DFT results

When the Ag-Cu compound Ag6Cu (No. 148) is calculated with PBEsol, the bulk modulus is 123 GPa.
When the Li-Cd-In compound Li2CdIn (No. 225) is calculated with LDA, the bulk modulus is 48 GPa.